First-principles data

Calculations on Li5Ag3 (Cmmm) with AM05 (remark: doubtful: it includes the strain energy of another functional's geometry) yield a formation energy from the elements of -0.13 eV atom⁻¹.